| Crystal | Case | Functional | Remark | Result |
|---|---|---|---|---|
| a Ge dangling bond (backed by two Ge and one O) with added Cl near the interface of Al2O3 on Ge(001) | 0.8 Å into the Ge from interface 1, the upper (001) face of Ge against Al2O3 | HISS | one site in one model; the site was built around H, so may be tight; a lower structure may be missing; not checked against measurements | ΔE_pass (molecular Cl2 reference, EF at Ge midgap, negative if exothermic) -1.89 eV; ΔE_rxn for passivation (HCl in, 1/2 H2 out, EF at Ge midgap, neg. = exothermic) -0.87 eV |
| defect complex V_O + 2 Cl near the heterointerface of an amorphous Al2O3 film on amorphous InGaZnO4 | 0.6 Å into the a-Al2O3 from interface 1 | r²SCAN | one site in one model; a lower structure may be missing; not checked against measurements | energy of reaction for passivation, atoms referenced to Cl2 molecules, Fermi energy at midgap of a-InGaZnO4 (negative = exothermic) 0.08 eV; passivation reaction energy (negative if exothermic) from 2 HCl, releasing H2, Fermi level at mid-gap of amorphous InGaZnO4 2.01 eV |
| oxygen vacancy with incorporated chlorine near the interface between amorphous SiO2 and the amorphous InGaZnO4 beneath it | 6.4 Å into the a-InGaZnO4 from interface 1 | r²SCAN | one site in one model; a nearby site is lower; a lower state of another sort isn't counted; a lower structure may be missing; not checked against measurements | energy of reaction for passivation, atoms referenced to Cl2 molecules, Fermi energy at midgap of a-InGaZnO4 (negative = exothermic) -1.26 eV; ΔE of the reaction defect + HCl → passivated defect + 1/2 H2 at EF = midgap of amorphous InGaZnO4 (ΔE < 0 exothermic) -0.30 eV |
| a Si dangling bond (backed by three O) with added Cl near the interface of SiO2 on Si(110) | 4.3 Å into the amorphous SiO2 from interface 2 | HISS | one site in one model; the site was built around H, so may be tight; a lower structure may be missing; not checked against measurements | ΔE_pass (molecular Cl2 reference, EF at Si midgap, negative if exothermic) -3.18 eV; ΔE_rxn for passivation (HCl in, 1/2 H2 out, EF at Si midgap, neg. = exothermic) -2.16 eV |
| Cl-decorated Si dangling bond with one back bond each to Ge, O and Si near the interface of the HfO2/SiO2 stack with Si0.75Ge0.25(001) coherently strained to Si | interface 1 (upper (001) face of Si0.75Ge0.25 under SiO2), 0.6 Å into Si0.75Ge0.25 | r²SCAN | one site in one model; the site was built around H, so may be tight; a lower structure may be missing; not checked against measurements | reaction energy ΔE of passivation by atom exchange with Cl2 molecules, for a Fermi level in the middle of the Si0.75Ge0.25 band gap (ΔE < 0 if exothermic) -2.65 eV; passivation reaction energy (negative if exothermic) from HCl, releasing 1/2 H2 (Fermi level at mid-gap of Si0.75Ge0.25) -1.68 eV |
| oxygen vacancy with incorporated chlorine near the interface between amorphous HfO2 and the amorphous In2O3 beneath it | 6.5 Å into the a-In2O3 from interface 1 | HISS | one site in one model; a lower structure may be missing; not checked against measurements | energy of reaction for passivation, atoms referenced to Cl2 molecules, Fermi energy at midgap of a-In2O3 (negative = exothermic) -1.20 eV; ΔE of the reaction defect + HCl → passivated defect + 1/2 H2 at EF = midgap of amorphous In2O3 (ΔE < 0 exothermic) -0.18 eV |
| oxygen vacancy with incorporated chlorine near the interface between amorphous Al2O3 and the amorphous In3GaZn2O8 beneath it | 0.4 Å into the a-Al2O3 from interface 1 | r²SCAN | one site in one model; a lower structure may be missing; not checked against measurements | energy of reaction for passivation, atoms referenced to Cl2 molecules, Fermi energy at midgap of a-In3GaZn2O8 (negative = exothermic) -0.44 eV; ΔE of the reaction defect + HCl → passivated defect + 1/2 H2 at EF = midgap of amorphous In3GaZn2O8 (ΔE < 0 exothermic) 0.52 eV |